DFT results

r2SCAN molecular dynamics gives the recoil ejection of HfF from the surface of fluorinated monoclinic HfO$_2$(001) (7.6 bridging F per nm²) after a further 0.9 replacements per nm² of O by 2 F (outward normal recoil of the entire HfF group, E = 16.03 eV (3 Hf-O + 3 Hf-F bonds to the substrate, Hf depth 1.70 Å from the topmost atom), 1.06 nm² lateral cell, 0 K, 1 trajectory, ejected fragment = kicked atoms + ligands carried along − any that split off) (remark: may be off, as the trajectory didn't conserve energy well) a magnetic moment within the departing fragment's atomic spheres (at 341.86 fs) of 0.00 μB and a magnetic moment within the departing fragment's atomic spheres (at 380.86 fs) of 0.00 μB. r2SCAN molecular dynamics gives the recoil ejection of Cu from the surface of (100) surface of copper, initially bare, with 7.9 chlorine atoms added per square nanometer (kick along the outward normal to the Cu atom, which has 8 Cu-Cu and 2 Cu-Cl bonds to the surface and lies 1.66 Å below the highest atom, 1.01 nm² cell at 0 K, one trajectory after a recoil of 6.237 eV, the departing fragment being the kicked atoms with any ligands that hung on them, less any that have broken away) a magnetic moment within the departing fragment's atomic spheres (at 13.53 fs) of 0.00 μB, a magnetic moment within the departing fragment's atomic spheres (at 24.96 fs) of 0.00 μB, a magnetic moment within the departing fragment's atomic spheres (at 40.33 fs) of 0.00 μB, a magnetic moment within the departing fragment's atomic spheres (at 53.88 fs) of 0.00 μB, a magnetic moment within the departing fragment's atomic spheres (at 70.95 fs) of 0.00 μB and a magnetic moment within the departing fragment's atomic spheres (at 89.69 fs) of 0.00 μB. r2SCAN molecular dynamics predicts that the recoil ejection of MoF from the surface of monolayer MoS$_2$ with F substituting for S at 2.9 per nm² (MoF (bridging ligands included) given a 11.29 eV kick normal to and out of the surface, 3 Mo-S, 2 Mo-F and 1 F-Mo bonds to the surface, Mo lying 1.51 Å below the top atom, 1.40 nm² lateral cell, 0 K, one MD run, desorbing fragment = kicked atoms with retained ligands, minus any that broke loose) has a magnetic moment within the departing fragment's atomic spheres (at 133.88 fs) of 3.50 μB, a magnetic moment within the departing fragment's atomic spheres (at 164.79 fs) of 3.18 μB, a magnetic moment within the departing fragment's atomic spheres (at 193.4 fs) of 3.47 μB, a magnetic moment within the departing fragment's atomic spheres (at 231.2 fs) of 3.19 μB and a magnetic moment within the departing fragment's atomic spheres (at 267.16 fs) of 3.35 μB. r2SCAN molecular dynamics gives the recoil ejection of ZnCl from the surface of amorphous InGaZnO$_4$ bearing OH, reconstructed and then loaded with 3.4 HCl per square nanometre (one trajectory at 0 K in a 1.16 nm² cell, ZnCl recoiling as a unit along the outward normal with 5.227 eV, with 2 Zn-O bonds to the surface and Zn 1.08 Å under the highest atom, departing fragment: kicked atoms with clinging ligands, less any broken away) (remark: may be off, as the trajectory didn't conserve energy well; a learned potential made the glass) a magnetic moment within the departing fragment's atomic spheres (at 227.8 fs) of 0.00 μB. r2SCAN molecular dynamics gives the recoil ejection of MoH from the surface of (110) surface of molybdenum, initially bare, with 21.5 hydrogen atoms added per square nanometer (collective kick of the MoH unit (shared ligands in) along the surface normal, outward, 10 Mo–Mo, 3 Mo–H and 1 H–Mo bonds to the surface, Mo at −1.17 Å relative to the highest atom, 0.84 nm² cell, 0 K, one 10.29 eV trajectory, departing species = kicked atoms with ligands that went along, minus any shed) a magnetic moment within the departing fragment's atomic spheres (at 111.9 fs) of 4.28 μB, a magnetic moment within the departing fragment's atomic spheres (at 145.61 fs) of 4.48 μB and a magnetic moment within the departing fragment's atomic spheres (at 187.99 fs) of 4.53 μB. r2SCAN molecular dynamics gives the recoil ejection of AlF from the surface of α-Al$_2$O$_3$(0001) (initially bare) modified by replacing O with 2 F, 7.3 nm⁻² (outward normal recoil of the entire AlF group, E = 8.51 eV (1 Al-O + 2 Al-F bonds to the substrate, Al depth 0.88 Å from the topmost atom), 1.37 nm² lateral cell, 0 K, 1 trajectory, ejected fragment = kicked atoms + ligands carried along − any that split off) a magnetic moment within the departing fragment's atomic spheres (at 155.91 fs) of 0.00 μB and a magnetic moment within the departing fragment's atomic spheres (at 251.57 fs) of 0.00 μB.